Calculated properties

Task: estimate the PBE0-D3(BJ)//ωB97X-D3(BJ) result for the gas-phase dissociative electron attachment e⁻ + SeCl(OEt) → Se(OEt)⁻ + Cl (remark: not checked against measurements).
Answer: thermodynamic energy threshold E<sub>thr</sub> at 0 K 0.93 eV

Q: What does rev-vdW-DF2 give for the Al<sub>3</sub>Ti(103) surface (I4/mmm) (outer planes as cut: Al/Al/Ti/Al at depths of 0.0/0.6/1.1/1.7 Å, axes: 3.8 × 3.8 × 8.6 Å) (remark: not checked against measurements)?
A: The vacuum work function is 4.5 eV.

Task: estimate the transition-state theory on optB88-vdW//r²SCAN+rVV10 result for tris(dimethylamino)(methyl)silane adsorbed on amorphous HfO2 with 6.7 OH per nm² (1.19 nm² cell) (remark: not checked against measurements; one patch of a glass that a learned potential made).
Answer: activation energy of non-dissociative desorption at 250 °C (Arrhenius) 1.24 eV, lg(k<sub>des</sub>/s⁻¹), molecular desorption, T = 150 °C 5.0, lg(k<sub>des</sub>/s⁻¹), molecular desorption, T = 250 °C 7.8, lg(k<sub>des</sub>/s⁻¹), molecular desorption, T = 350 °C 9.7 and lg(k<sub>des</sub>/s⁻¹), molecular desorption, T = 450 °C 11.1

Q: What does RPBE on rescaled PBEsol geometries give for the (3 -1 1) facet of NiAl (Pm-3m) (unreconstructed, vicinal to Al-ended (100), second lowest-energy edge termination in PBEsol at midway chemical potentials, whose least coordinated atom is Al with 6 neighbours, stoichiometric) (remark: not checked against measurements)?
A: The vacuum work function is 3.9 eV.